Computed values

crystal & symmetry & theory & m$_{e}$*[010] [m_e] & electron mass in a direction 22° away from the perpendicular to the b–c plane [m_e] \\
\hline
Cu2 F6 Fe1 & P2$_{1}$/c & r²SCAN+U & 19 & 36 \\